| compound | space group | case | functional | remark | result |
|---|---|---|---|---|---|
| bare α-Al2O3(0001) | - | surface O atom (bonded to 3 Al, and to C of the adsorbate; level with the adsorbate-free surface's top heavy atom) beside intact adsorbed HCHO, coverage 0.73 per nm² | r2SCAN ΔSCF on r2SCAN+rVV10 geometries | - | O 1s binding energy (referenced to the vacuum level of the adsorbate-free surface, calibrated to one measured line) 536.94 eV; oxygen 1s core-electron binding energy shift (ΔCEBE) from the same level in the substrate 1.60 eV; O 1s BE shift from the substrate line (initial-state part only) 1.37 eV; O 1s XPS shift due to final-state effects, measured from the substrate's own peak 0.23 eV |
| antipolar Pbca-Hf0.5Zr0.5O2 with 3.12% of the host cations replaced by barium and 3.12% by tungsten | - | zero stress, one Hf15Zr15BaWO64 special quasirandom structure (SQS) | r2SCAN+rVV10 | - | effective coordination number of W 6.5; d_mean(W), bond length 1.979 Å; effective coordination number of O 3.3; d_mean(O), bond length 2.132 Å |
| gas-phase addition step Mo((CH3)3CN)2(N(CH3)2)2 + CH3OH → Mo((CH3)3CNH)((CH3)3CN)(N(CH3)2)2(CH3O) | - | - | r2SCAN-D4//ωB97X-D3(BJ) | not checked against measurements | ΔH‡(298 K) relative to separated reactants on the singlet surface 28.8 kJ mol⁻¹ |
| elementary step SiBr3N(CH3)2(ad) → N(CH3)2(ad) + SiBr3(ad) on HfSi(210) terminated by Si atoms (axis order b < c < a) | - | - | optB88-vdW//rev-vdW-DF2 | the same calculation in rev-vdW-DF2 missed its lab check; the path may rise further; a lower path, on which other bonds change too, may exist; only an estimate, as no saddle converged | Ea from the adsorbed reactant 0.49 eV; transition-state energy referenced to the vapor-phase reactant -0.74 eV |
| bare Ru(10-10) | - | recoil ejection of Ru from the surface, kick 50° from the outward normal at a random open azimuth to the Ru atom, which has 8 Ru-Ru bonds to the surface and is outermost, 0.92 nm² cell at 0 K, one trajectory after a recoil of 17.2 eV | r2SCAN molecular dynamics | - | Ru rise (t = 14.08 fs) 0.51 Å; Ru rise (t = 29.16 fs) 1.04 Å; Ru rise (t = 42.95 fs) 1.51 Å; Ru rise (t = 58.91 fs) 2.02 Å; Ru rise (t = 77.38 fs) 2.51 Å; Ru rise (t = 100.45 fs) 3.01 Å |
| sinoite (Si2ON2) | - | P-on-Si substitution (P_{Si}), under the most favourable growth conditions for the dopant, Δμ_P = 0 eV and Δμ_Si = -1.69 eV relative to the elemental phases | r2SCAN with HSE06 band edges | not checked against measurements | energy of formation for net charge -2 with the electron chemical potential at the VBM 13.85 eV |
| (001)-oriented monoclinic HfO2 after surface hydroxylation (7.6 × 10¹⁴ OH/cm² in bridging sites) | - | F atom (bonded to Hf of the surface; accepting an H bond from O) of reacted XeF2 (split into Xe (with no bond to the surface) and 2 × F (on Hf)), 0.95 nm⁻² coverage | r2SCAN on r2SCAN+rVV10 geometries | other products may be lower | ground-state Bader charge of F -0.76 e; Q_Bader of F (final state, incl. core-hole charge) -0.01 e; Bader electron gain ΔN of the adsorbate in response to core ionization (overestimates the transferred charge) 0.24 |
| gaseous In(OH2) | - | name: aquaindium | binary-encounter-Bethe (BEB) theory on G0W0 levels//ωB97X-D3(BJ) | not checked against measurements | rate coefficient for ionization by electron impact (Maxwell–Boltzmann distribution, k_BT_e = 2 eV) 4.2e-15 m³/s; rate coefficient for ionization by electron impact (Maxwell–Boltzmann distribution, k_BT_e = 3 eV) 1.3e-14 m³/s; rate coefficient for ionization by electron impact (Maxwell–Boltzmann distribution, k_BT_e = 5 eV) 3.7e-14 m³/s; rate coefficient for ionization by electron impact (Maxwell–Boltzmann distribution, k_BT_e = 10 eV) 1e-13 m³/s |
| cleavage of the Si–C bond in SiF3-CH2SiH3 (model cluster for SiC or SiCO) by aqueous NH2O⁻ | - | 1 M etchant, 3 more waters treated explicitly, associative channel | ωB97M-V/SMD//B3LYP-D4 | this method missed its lab check; the change with temperature is unreliable | largest free energy barrier at 80 °C measured from the reactants or any preceding on- or off-pathway minimum 129.9 kJ mol⁻¹; per-bond log10 TST rate (rate in s⁻¹) for 1 M etchant at T = 80 °C -6.3 |
| gas-phase protolysis Cu(dmap)2 + (CH3)2NNH2 → Cu(CH3N(CH3)NH)(dmap) + Hdmap | - | Hdmap: 1-dimethylamino-2-propanol, dmap: 1-dimethylamino-2-propoxide | r2SCAN-D4//ωB97X-D3(BJ) | the same calculation in ωB97M-V missed its lab check on activation energies; the saddle lies below the separated products | Δ‡H at 298 K (doublet PES, referenced to separated reactants) 9.8 kJ mol⁻¹ |
| 4H-SiC | - | Ca-on-C substitution (Ca_{C}), polytype 4H, h site of the C sublattice, charge q = +2, relaxed geometry with off-site Ca, free-carrier scattering omitted, defect density 1e20/cm³ | r2SCAN + T-matrix and Boltzmann transport | this method missed its lab check on dopants that give free carriers; the defect's scattering is probably a little low; may not be converged in the phonon mesh; rough, as its electronic state depends on the k-points | 300 K lattice thermal conductivity k⊥c 149 W/mK; c-axis lattice thermal conductivity κL at 300 K 134 W/mK |
| Ru2Al3 | I4/mmm | P trapped at a vacancy of Al, the lowest of the inequivalent Al sites, P next to 5 Ru and 5 Al | r2SCAN meta-GGA | not checked against measurements | interstitial P–vacancy binding energy without zero-point correction (positive = attractive) 5.99 eV; vacancy trapping energy of interstitial phosphorus with zero-point correction (positive when trapping is favorable) 6.01 eV |
| β-Ga2O3(010) slab with a fluorinated surface holding 11.6 F per nm² | - | reaction Ga(acnac)3* → Ga vacancy + Ga(acnac)3(g) (acnac = 4-iminopent-2-en-2-olate) at a top Ga atom (originally bonded to 3 F and 2 O), periodic surface cell, 1.37 nm² in area | HSE06-D3(BJ)//r2SCAN+rVV10 | not checked against measurements; a state may be metastable; the surface is metastable, as it has a lower form | energy cost of releasing the etch product from the surface into the gas phase 5.86 eV |
| cubic In2O3 | - | Au-on-In substitution (Au_{In}), charge +1, spin 1/2, on the In site with 6 O at a mean 2.18 Å, about Ci symmetry, nucleus: In with 6 O at 2.12 to 2.28 Å, 3.38 Å from the atom with the most spin, mean of 2 alike | HSE06 hybrid DFT | this charge is never the stable one; the isotropic part lacks core polarization | ¹¹⁵In isotropic hyperfine constant -53.5 MHz; ¹¹⁵In anisotropic HF coupling A_aniso (A∥ = A_iso + 2A_aniso) -0.88 MHz |
| GaN | - | Cd-Cd pair (Cd_{Ga}–Cd_{Ga}), charge +1, spin 3/2, about C1 symmetry, nucleus: Ga with 4 N at 1.94 to 1.95 Å, 3.85 Å from the atom with the most spin, mean of 2 alike | PBEsol on HSE06 geometries | - | ⁶⁹Ga nuclear quadrupole coupling eQV_zz/h 4.53 MHz; spin density integrated over the atom's Voronoi cell 0.001 electrons |
| V_O + N near the interface of a-SiO2 on a-InGaZnO4 | - | 0.3 Å deep in a-SiO2, measured from interface 1 | HISS | one site in one model; a metastable level in HSE06; the defect moves or rebonds away from this site; includes a wider rearrangement of the stack; the same calculation in HSE06 missed its lab check | (+3/+2) charge transition level above the a-InGaZnO4 VBM 2.70 eV |